Calculated properties

When aqueous [In(C2H3N3)2(OH)(H2O)3]²⁺ (octahedral, singlet, ligand bound by 2 ring N, protonated at ring N ×2; ligand, in any protonation state: 1,2,4-triazole) is calculated with ωB97M-V/SMD//B3LYP-D4 with no outer waters, the HOMO energy is -10.794 eV, the LUMO energy (may be a diffuse state) is 0.271 eV, the continuum solvation energy is -782.6 kJ/mol and the dipole moment (about the center of mass) is 7.31 D.
We ran r2SCAN with half a core hole on an O atom (neighbours Ga at 1.87 Å (which has 4 O), In at 2.20 Å (6 O), Zn at 2.22 Å (5 O), In at 2.24 Å (6 O)) in amorphous In-Ga-Zn-O (In:Ga:Zn = 2:3:1) (melt-quench model no. 7, without defects, 1 eV smearing, energy calibration from the experimental ZnO peak position) (remark: such values missed their lab check; a learned potential made the glass) and found that its onset of the O K-edge absorption (where the cross-section reaches 0.25 Mb) is 531.95 eV, its centroid of the O K-edge absorption (over 528 to 548 eV) is 538.59 eV, its peak energy of the O K-edge absorption (1st of 4 peaks) is 533.6 eV, its peak energy of the O K-edge absorption (2nd of 4 peaks) is 535.3 eV, its peak energy of the O K-edge absorption (3rd of 4 peaks) is 540.2 eV and its peak energy of the O K-edge absorption (4th of 4 peaks) is 545.1 eV.
We ran r2SCAN+rVV10 on rescaled rev-vdW-DF2 geometries on outward diffusion of F at the Al-terminated γ-TiAl(110) surface (indices of the four-atom cell, the most weakly bound atom of an adsorbed layer of 4.4 F atoms/nm² (3 per cell), with the others left on the surface, from its most stable site 2.15 to 5 Å deep to that up to 2.15 Å deep) (remark: not checked against measurements; the slab may have a lower magnetic state; not the effective barrier, as the route passes a lower minimum that would trap the atom) and found that its energy of the saddle point relative to the starting site (without zero-point energy) is 0.55 eV.
When Ag on Hf's site in 1T-HfS2 (space group P-3m1) is calculated with r2SCAN+rVV10 (remark: this charge state isn't settled), the Bader charge of the Ag atom (defect charge -1) is 0.62 e.
We ran hybrid DFT (HSE06) on a Si vacancy near the interface of pseudomorphic Si0.5Ge0.5 on Si(001) (2.0 Å into the Si from interface 1, at a site bonded to 4 Si) (remark: one site in one model; this method missed its lab check) and found that its isotropic Si-29 hyperfine coupling of the atom with the most spin (charge state +1) is -249.5 MHz.
We ran r2SCAN+rVV10 on a shorted capacitor of monoclinic (P21/c) ZrO2 (001) between RuAl(110) electrodes (8 cation planes thick, clamped to the polar phase's lattice, twofold axis a along the polar phase's long axis, CsCl-type RuAl strained to fit the film, abrupt single-domain model) (remark: the same calculation in HSE06 missed its lab check) and found that its electron barrier (mean of both interfaces) is 1.10 eV and its hole barrier (mean of both interfaces) is 3.08 eV.
When the ligand transfer F* + HBr → Br* + HF, which hands Br to a top Mg atom (originally bonded to 5 F) on MgF2(110) (1.58 nm² cell) is calculated with rev-vdW-DF2//r2SCAN+rVV10 (remark: r2SCAN+rVV10 missed its lab check on barriers; no saddle was found; the ligand ends on another atom), the activation barrier (from the adsorbed state) is 1.20 eV.
We ran rev-vdW-DF2 on an ordered monolayer of the amine C4H11N (R-NH2 → RNH2*, R = butyl) on bare GeO2(110) in the rutile structure (areal density 4.2 nm⁻², 3-molecule supercell) (remark: this kind of calculation missed its lab check; sensitive to the slab's thickness; such tilts were far too large; not every molecule is bonded to the surface) and found that its mean tilt of the tails from the surface normal is 46 degrees.
When tantalum diffusion by exchange with a vacancy in purple plague (space group Fm-3m) (Al-site substitutional–vacancy pair, vacancy also on the Al site) is calculated with optB86b-vdW on r2SCAN geometries (remark: the same calculation in r2SCAN missed its lab check), the activation energy of diffusion at a fixed vacancy concentration is 1.05 eV.
When Mn on Zr's site in monoclinic ZrO2 (space group P21/c) (net spin 4 μB at charge +1 and 3 μB at charge 0) is calculated with HISS (remark: the spin is unsure; such values missed their lab check), the emission width at 0 K (electron capture at charge +1) is 0.55 eV.
When an O atom (bonded to 1 In and 2 Ga; 3.93 Å from the defect) at interstitial H (charge -1; as a hydroxyl; nearest metals Ga at 2.4 Å, Ga at 2.5 Å, In at 2.6 Å, Ga at 3.0 Å and Ga at 3.1 Å) in amorphous In-Ga-O with In:Ga = 1:5 is calculated with DFT (r2SCAN) (remark: such values missed their lab check; a learned potential made the glass; metals trap two of the electrons, and in HSE06 such forms are almost never as stable as charge +1), the quadrupole coupling C_Q of ¹⁷O is 4.48 MHz and the field-gradient asymmetry η is 0.57.
When an O atom (bonded to 1 In and 2 Ga; 3.90 Å from the defect) at interstitial H (charge +1; as a hydroxyl; nearest metals Ga at 2.5 Å, Zn at 2.5 Å, Zn at 2.6 Å, In at 2.8 Å and Ga at 3.0 Å) in amorphous In-Ga-Zn oxide (In:Ga:Zn = 1:2:1) is calculated with DFT (r2SCAN) (remark: such values missed their lab check; a learned potential made the glass), the quadrupole coupling C_Q of ¹⁷O is 4.71 MHz and the field-gradient asymmetry η is 0.24.
We ran ωB97M-V/C-PCM//B3LYP-D4 on the aqueous cleavage of the B-O bond of [BF3-OSiH3]⁻ (a cluster model of borosilicate glass) by acid hydrolysis with H3O⁺ (adduct-free direct pathway, 1 M etchant, 3 added explicit waters) (remark: this method missed its lab check) and found that its Gibbs energy barrier at 25 °C (largest rise from the reactants or any minimum reached first) is 86.1 kJ/mol and its log10 of the Eyring rate per bond in s⁻¹ (25 °C, 1 mol/L of etchant) is -2.3.
When a manganese-for-titanium substitution in tetragonal lead titanate (space group P4mm) is calculated with hybrid DFT (HSE06) (remark: less sure for a partly filled d or f shell; the host's gap is unsure; this method missed its lab check), the transition level above valence band (0/-1) is 0.97 eV, the transition level below conduction band (0/-1) is 2.15 eV, the transition level above valence band (-1/-2) is 1.49 eV and the transition level below conduction band (-1/-2) is 1.63 eV.
When oxygen interstitial near the heterointerface of an amorphous HfO2 film on amorphous SiO2 (1.0 Å into the amorphous HfO2 layer from interface #2, charge-+2 geometry bonded to 2 Hf + 1 O, charge--2 geometry bonded to 2 Hf + 1 Si) is calculated with DFT (r2SCAN) (remark: one site in one model; shallow levels aren't counted; the defect moves or rebonds away from this site), the stable charge with the Fermi level at the VBM of amorphous HfO2 is 2 e and the stable charge with the Fermi level at the CBM of amorphous HfO2 is -2 e.
When a free-standing (010) slab of antipolar orthorhombic (Pbca) HfO2 with 6 cation layers (indexing cell 10.0 Å × 5.2 Å × 5.0 Å, HF uptake of 2 per 50 Å² per side) is calculated with one-shot HSE06 on r2SCAN+rVV10 orbitals and geometries (remark: not checked against measurements; the bare film is only metastable; sensitive to the arrangement of H), the change in ionisation energy from the bare film (from the bulk band edge, mean of both faces) is -1.44 eV.
When an added O atom (bonded to 2 Si at 1.61 to 1.62 Å with an angle of 152°; 1.4 Å into the amorphous SiO2 from the Si/SiO2 interface at the channel's upper face) at interstitial O (charge 0; 1.4 Å into the amorphous SiO2 from the Si/SiO2 interface at the channel's upper face) in a stack of film of HfO2 on SiO2-covered Si(001) is calculated with PBEsol ΔSCF on HSE06 geometries (remark: atoms' shifts narrowly missed their lab check; one small model of the interface; atoms move off their sites), the core-level O 1s binding-energy shift (relative to the mean line inside the amorphous SiO2 on the channel's upper face without the defect) is -0.25 eV, the initial-state part of the O 1s shift (relative to the mean line inside the amorphous SiO2 on the channel's upper face without the defect) is -0.01 eV and the final-state (screening) part of the O 1s shift (relative to the mean line inside the amorphous SiO2 on the channel's upper face without the defect) is -0.24 eV.
We ran DFT (r2SCAN) on C on O's site with added F near the interface of amorphous HfO2 on amorphous In2O3 (2.3 Å into the amorphous In2O3 from interface 1) (remark: one site in one model; includes a wider rearrangement of the stack; a lower state of another sort isn't counted; an unsure charge correction; not checked against measurements) and found that its binding energy (positive if bound) relative to interstitial F 5.8 Å into the amorphous In2O3 (Fermi level at the VBM of amorphous In2O3) is 0.82 eV, its binding energy (positive if bound) relative to interstitial F 5.8 Å into the amorphous In2O3 (Fermi level at mid-gap of amorphous In2O3) is 0.82 eV and its binding energy (positive if bound) relative to interstitial F 5.8 Å into the amorphous In2O3 (Fermi level at the CBM of amorphous In2O3) is 0.82 eV.
We ran HSE06 ΔSCF on r2SCAN geometries on a Ga atom (neighbours O at 1.82, 1.83, 1.83 and 1.94 Å; nearest metal In at 3.06 Å; 3.17 Å from the defect) at interstitial H (charge +1; as a hydroxyl; nearest metals Ga at 2.5 Å, In at 2.5 Å, Ga at 2.7 Å, In at 2.7 Å and Ga at 3.0 Å) in amorphous In-Ga-O with In:Ga = 3:1 (remark: not checked against measurements; a learned potential made the glass; includes a lasting rearrangement of the glass; without the cell's charged background, about 0.2 eV higher per unit of positive charge) and found that its core-level Ga 2p binding-energy shift (relative to its element's mean in the defect-free film) is 0.09 eV.
When a ruthenium interstitial in 4H-silicon carbide (4H polytype, charge +1, spin 1/2, about Cs symmetry, nucleus: Si with 4 C at 1.78 to 2.01 Å and 1 Ru at 2.17 Å, 2.17 Å from the atom with the most spin, mean of 2 alike) is calculated with hybrid DFT (HSE06) (remark: the isotropic part lacks core polarization), the principal ²⁹Si hyperfine value (smallest in size) is 5.03 MHz, the principal ²⁹Si hyperfine value (middle in size) is 6.10 MHz and the principal ²⁹Si hyperfine value (largest in size) is -13.7 MHz.
We ran RPBE//rev-vdW-DF2 on the reaction Ru(CH3)Cp(CO)2* → Ru(cyclo[CCHCHCHCH])(CH3)(CO)2* + H* on Ru(0001) precovered with 10.1 H per nm² (surface cell area 1.59 nm²) (remark: the search may have missed a lower arrangement of the layer) and found that its activation barrier from the adsorbed reactant is 0.70 eV, its energy of the transition state relative to the gas-phase reactant is 0.65 eV and its energy of the transition state less that on the clean surface, both relative to the gas is 0.69 eV.
We ran LAK on r2SCAN geometries on a Ga atom (bonded to 5 O at 1.81 to 2.07 Å) in amorphous In-Ga-Zn oxide (In:Ga:Zn = 10:1:1) (defect-free, quenched sample 5) (remark: such values missed their lab check; a learned potential made the glass) and found that its quadrupole coupling C_Q of ⁷¹Ga is -17.2 MHz.
When the reaction NbH3Cp2(g) + 13/3 SiH2I2(g) → NbSi2(s) + cyclo[CH(SiH3)CHCHCHCH](g) + 5/3 CH3CCH(g) + 4/3 SiI2(g) + 1/2 H2(g) + 6 HI(g) is calculated with CCSD(T) with measured sublimation enthalpies and rev-vdW-DF2's formation energy of the solid, the reaction enthalpy at 298 K is 6.55 eV.
We ran CCSD(T)//ωB97X-D3(BJ) on the gas-phase dissociative electron attachment e⁻ + RuCp2 → RuCp⁻ + Cp (remark: not checked against measurements; a large triples correction; a ground state's spin is unsure) and found that its thermochemical threshold energy at 0 K is 5.73 eV.